Calculations on AsBr5Cl6 (P-1) with r2SCAN+rVV10 yield an energy above the hull (EAH) of 39 meV atom⁻¹, an atomization energy per atom of 1.86 eV atom⁻¹ and a D_calc of 3.32 g/cc.

Calculations on rhombohedral ZrW₂Mn₉ (R3̄m) with DFT-r2SCAN yield a mean Bader charge on zirconium atoms of 1.50 e, a mean Bader charge on tungsten atoms of -0.01 e and a mean Bader charge on manganese atoms of -0.16 e.

Calculations on orthorhombic Pd₅In₂ (Pnma) with DFT-r2SCAN yield a DOS at E_F of 0.25 per eV per atom.

Calculations on rhombohedral PmAlH₆ (R3̄m) with r2SCAN shifted to the HSE06 gap yield a refractive index n (λ → ∞) of 2.36, a high-frequency dielectric constant ε_∞ of 5.55, a real part of the complex refractive index at 589 nm of 2.49, a long-wavelength birefringence of 0.021, a double refraction for 589 nm light of 0.015 and an Abbe number V_d of 14.

Calculations on orthorhombic Sr₅Ca₄Mg₂ (Pbam) with DFT-r2SCAN yield a mean Bader charge on strontium atoms of 0.92 e, a mean Bader charge on calcium atoms of -0.19 e and a mean Bader charge on magnesium atoms of -1.93 e.

Calculations on orthorhombic CaNiRu (Imma) with DFT-r2SCAN yield a volume-normalized absorption cross section of a small nanosphere in water (400–700 nm) of 16 μm²/μm³ and a volume-normalized absorption cross section of a small nanosphere in water (700–1350 nm) of 3.8 μm²/μm³.

With DFT-r2SCAN, we obtain for tetragonal Y₂Cu₂Al (P4/mbm) a V/N of 20.1 Å^3/atom.

With DFT-r2SCAN, we obtain for orthorhombic Ca₃Cu₂Ga₃ (Cmcm) an average volume of calcium atoms by Bader partitioning of 14.8 Å^3, an average volume of copper atoms by Bader partitioning of 21.2 Å^3 and an average volume of gallium atoms by Bader partitioning of 27.0 Å^3.

Calculations on hexagonal YSiB (P6̄m2) with DFT-r2SCAN yield a CIE L* of 79, an a* value of -4, a b* (CIELAB color) of 3 and a metric chroma C*_ab of 5.

Calculations on orthorhombic indium orthoarsenate (Pnma) with DFT-r2SCAN yield an average volume of indium atoms by Bader partitioning of 11.9 Å^3, an average volume of arsenic atoms by Bader partitioning of 7.7 Å^3 and an average volume of oxygen atoms by Bader partitioning of 15.2 Å^3.

With DFT-r2SCAN, we obtain for triclinic Ba₈Sr₂In (P1̄) a principal EFG component V_zz at the Sr site of 2.89 ×10²¹ V/m², a (V_xx − V_yy)/V_zz at the Sr site of 0.16, a size of the Sr NMR quadrupolar coupling C_Q of 21.3 MHz, a highest zero-field quadrupole resonance frequency of the Sr nuclei of 3.55 MHz, a principal EFG component V_zz at the In site of -1.40 ×10²¹ V/m² and a (V_xx − V_yy)/V_zz at the In site of 0.38.

Calculations on Rb3YSb2O6 (P-3m1) with DFT-r2SCAN yield an energy above the hull (EAH) of 0.0 meV atom⁻¹, an atomization energy per atom of 4.53 eV atom⁻¹, a D_calc of 4.69 g/cc and a DFT+SOC formation energy of -2.153 eV atom⁻¹.

With DFT-r2SCAN, we obtain for the 99Ru Mössbauer parameters of orthorhombic Ni₂RuRh₃ (Fddd) a Ru Mössbauer isomer shift with respect to ruthenium metal of -0.01 mm/s, a Ru Mössbauer quadrupole coupling constant e²qQ of -0.02 mm/s, a principal EFG component V_zz at the Ru site of -0.24 ×10²¹ V/m² and a (V_xx − V_yy)/V_zz at the Ru site of 0.71.

Calculations on monoclinic Sc₆SbAs₂Te₃ (C2/m) with DFT-r2SCAN yield a formation energy of -1.41 eV atom⁻¹.

With DFT-r2SCAN, we obtain for cubic Ni₈N (Fm3̄m) a reflectivity at 450 nm of 57 %, a reflectivity at 550 nm of 59 %, a reflectivity at 633 nm of 62 % and a reflectivity at 650 nm of 62 %.

With DFT-r2SCAN, we obtain for monoclinic Au₃Sn₂Ge₂ (C2/m) a number of 5d electrons per gold atom in filled states of 9.6, an occupied Au 5d band centre relative to E_F of -4.95 eV, a number of 5s electrons per tin atom in filled states of 1.8, an occupied Sn 5s band centre relative to E_F of -6.80 eV, a number of 5p electrons per tin atom in filled states of 2.3 and an occupied Sn 5p band centre relative to E_F of -3.50 eV.

Calculations on rhombohedral La₃Co₇Pt₂ (R3̄m) with DFT-r2SCAN yield a resistivity–mean free path product along the worst axis of 168 ×10⁻¹⁶ Ω m² and a charge-current spin polarization P_j of 3 %.

With DFT-HSE06, we obtain for cubic MgTaIrZn (F4̄3m) a calculated min. direct gap of 1.27 eV, a calculated band gap with SOC of 0.36 eV and a calculated smallest same-k valence-to-conduction gap with SOC of 1.37 eV.

With DFT-r2SCAN, we obtain for Sc2Pt3 (Fdd2) a calculated band gap with SOC of 0.00 eV.

With DFT-HSE06, we obtain for cubic AlNb₄Te₄Se₄ (F4̄3m) a calculated min. direct gap of 1.09 eV.

With DFT-r2SCAN, we obtain for orthorhombic LaGdS₃ (Pnma) a formation energy of -2.45 eV atom⁻¹.

With r2SCAN+rVV10, we obtain for rhombohedral Na₃La₃SnS₈ (R3̄m) a formation energy of -1.77 eV atom⁻¹.

With DFT-HSE06, we obtain for Sr2MnNpS6 (P21/c) a calculated band-gap energy of 0.21 eV.

Calculations on tetragonal Y₅NiRh₄ (P4/mmm) with DFT-r2SCAN yield a closest Y–Ni contact distance of 2.93 angstrom and a closest Y–Rh contact distance of 2.95 angstrom.

Calculations on tetragonal MgHf₂ (I4/mmm) with DFT-r2SCAN yield a real part of the relative permittivity at 633 nm of 3.3 and an imaginary part of the dielectric function at 633 nm of 25.

With DFT-r2SCAN, we obtain for monoclinic MgMnCrS₄ (C2/c) a conduction-band effective mass of 0.43 m_e.

Calculations on tetragonal Zr₄SnSi (P4/mcc) with DFT-r2SCAN yield a DOS at E_F of 0.45 per eV per atom.

With DFT-r2SCAN, we obtain for FeAuZn (P4/nmm) a DOS at E_F of 0.37 per eV per atom.

Calculations on Hf2MoIr (P4/mmm) with DFT-r2SCAN yield a wavelength at the reflectance minimum of 480 nm and a dip reflectivity R_dip of 45 %.

With DFT-r2SCAN, we obtain for monoclinic KBeScF₆ (P2₁/m) a valence-band separation E_v1 − E_v2 of 0.00 eV.

Calculations on monoclinic Ti₅NiSn₂ (Pm) with DFT-r2SCAN yield a closest Ti–Ni contact distance of 2.63 angstrom, a smallest titanium–titanium separation d_min of 2.66 angstrom and a closest Ni–Sn contact distance of 2.69 angstrom.

Calculations on Ge2SiAs3 (C2/m) with DFT-HSE06 yield a calculated band-gap energy of 1.04 eV.